DFT results

orthorhombic Sn2CGe (space group Pmn2_1) / DFT-PBEsol / volume 21.4 Å³ per atom
cubic CsSnBr3 (space group Pm-3m) / PBE+SOC / volume 41.3 Å³ per atom